Crystal  Symmetry  Functional  Remark  Result
YbOBr  P4/nmm  r2SCAN+rVV10  the magnetic order is undecided  maximum on-site magnetic moment 0.91 Bohr magnetons; magnetic polarization J 0.20 T; ferromagnetic stabilization energy relative to the lowest competing magnetic order 0.0 meV per magnetic atom
InOsTcO6  P-421m  r2SCAN  -  maximum on-site magnetic moment 1.49 Bohr magnetons; magnetic polarization J 0.00 T; ferromagnetic stabilization energy relative to the lowest competing magnetic order -154.9 meV per magnetic atom
NaTcCl6  R-3  r2SCAN+rVV10  -  maximum on-site magnetic moment 1.52 Bohr magnetons; magnetic polarization J 0.12 T; Fermi-level spin polarization magnitude 100 %; ferromagnetic stabilization energy relative to the lowest competing magnetic order 48.8 meV per magnetic atom
Ba2CoSbO6  P4/mbm  r2SCAN+U  -  maximum on-site magnetic moment 2.81 Bohr magnetons; magnetic polarization J 0.00 T; ferromagnetic stabilization energy relative to the lowest competing magnetic order -122 meV per magnetic atom
K2NiRhO6  C2/c  r2SCAN+U  -  maximum on-site magnetic moment 1.01 Bohr magnetons; magnetic polarization J 0.00 T; ferromagnetic stabilization energy relative to the lowest competing magnetic order -17 meV per magnetic atom
TlVMoCl6  P3m1  r2SCAN+U  -  maximum on-site magnetic moment 2.43 Bohr magnetons; magnetic polarization J 0.00 T
FeCuAl2  I4/mmm  r2SCAN  -  maximum on-site magnetic moment 2.18 Bohr magnetons; magnetic polarization J 0.00 T; Fermi-level spin polarization magnitude 0.0 %; ferromagnetic stabilization energy relative to the lowest competing magnetic order -121.6 meV per magnetic atom
monoclinic trisodium hexafluoroferrate  -  PBE  -  maximum on-site magnetic moment 3.92 Bohr magnetons; magnetic polarization J 0.00 T; ferromagnetic stabilization energy relative to the lowest competing magnetic order -1 meV per magnetic atom